| Crystal | Space group | System | experiment | Method | Remark | Formation energy [eV per atom] |
|---|---|---|---|---|---|---|
| Hg4S3Se | Amm2 | - | - | DFT-r2SCAN | doubtful: it includes the strain energy of another functional's geometry | -0.20 |
| Heusler Co2MnSb | - | - | - | DFT-PBE | - | -0.09 |
| hexagonal hafnium tantalum niobium carbide HfTaNb2C4 | P-6m2, hexagonal | 1 + 1 superlattice | - | DFT-PBEsol | doubtful: it includes the strain energy of another functional's geometry | -0.54 |
| rhombohedral ordered NbMo1.5W1.5 | R-3m, rhombohedral | 2 + 2 superlattice | - | DFT-r2SCAN | - | -0.07 |
| PdNiSiGe | Pm | 1 + 1 superlattice | - | SCAN | doubtful: it includes the strain energy of another functional's geometry | -0.42 |
| trigonal nickel tin silicide Ni7Sn2Si2 | P3m1, trigonal | 4 + 4 superlattice | - | DFT-PBE | - | -0.26 |
| NbMoSe4 | P-6m2 | - | - | optB88-vdW | doubtful: it includes the strain energy of another functional's geometry | -0.72 |
| tetragonal B2TaNbO8 | I-4m2, tetragonal | 1 + 1 superlattice | - | SevenNet-0 (machine-learned potential) | - | -2.62 |
| orthorhombic K4Ag2AsP | Amm2, orthorhombic | 1 + 1 superlattice | - | PET-OMAD-S (machine-learned potential) | - | -0.35 |
| hexagonal tungsten nitride WN | P6_3/mmc, hexagonal | - | WN (phase not stated): formation enthalpy = -24 kJ/mol, or -0.124 eV/atom | DFT-PBE | - | -0.18 |
| orthorhombic Sb3AlAs2P2 | Pmm2, orthorhombic | 1 + 1 superlattice | - | TPSS | doubtful: it includes the strain energy of another functional's geometry | -0.01 |
| trigonal AlInB2N4 | P3m1, trigonal | 1 + 1 superlattice | - | RPBE | - | -0.17 |